Formula  Symmetry  Case  Functional  Remark  Result
CuIrNiAl  Pmmm  -  DFT-PBEsol  -  theoretical band gap 0.00 eV
CdSiP2  I-42d  -0.75% biaxial strain in the (001) plane  MACE-MPA-0 (machine-learned potential)  -  energy relative to the unstrained cell 0.759 meV/atom; mean in-plane stress, positive in tension -0.745 GPa
RbK4CuBi2  R-3m  -  PET-MAD-S 1.6 (machine-learned potential)  -  lowest optical phonon at the zone centre (negative if imaginary) 33.35 cm⁻¹
TaCoIrAl5  Pmm2  -  DFT-PBEsol  -  elastic Debye temperature 432.9 K
Y8ON  C2  -1.5% biaxial strain in the (010) plane  MS1  -  density of states within about 0.2 eV of the Fermi level 1.268 states/eV per atom
AuAg  P21/m  lattice fixed to that of AuIn  BLYP  -  density of states within about 0.2 eV of the Fermi level 0.289 states/eV per atom
Ni3Sn-type Ti3In  -  -  DFT-HSE06  -  density of states within about 0.2 eV of the Fermi level 0.443 states/eV per atom
MgCdHg4S2Se4  P1  -  MACE-MPA-0 (machine-learned potential)  -  volume 28.9 Å³ per atom
CO2  R-3c  at 4 GPa  BLYP+D3  -  theoretical band gap 6.59 eV
Ru3Co2Rh3  Pmm2  -  BEEF-vdW  -  density of states within about 0.2 eV of the Fermi level 1.324 states/eV per atom; spin polarisation near the Fermi level 5.38 %; largest spin moment on one atom 1.539 μB
C4H7BrINS2  Cc  under 6 GPa pressure  PET-OMAD-S+D3(BJ) (machine-learned potential)  without LO-TO splitting  highest zone-center phonon 3116 cm⁻¹
K2PdHg2Cl8  C2/m  (100) biaxial strain, ε = -1.5%  CHGNet 0.3.0+D3(BJ) (machine-learned potential)  doubtful: it relaxed to a cell whose proportions differ from the given one's by over 8%  volume 25.6 Å³ per atom